compound  space group  method  remark  result
V3Si2O8  #7  r2SCAN+U and HSE06  signs depend on the cell's orientation  piezo constant e31 0.24 C/m2; piezo constant e32 -0.04 C/m2; piezo constant e33 -0.07 C/m2; piezo constant e35 0.18 C/m2
LaSeF  #194  r²SCAN  -  per-axis rms displacement of La atoms from equilibrium at 0 K 0.035 Å; per-axis rms displacement of Se atoms from equilibrium at 0 K 0.043 Å; per-axis rms displacement of F atoms from equilibrium at 0 K 0.061 Å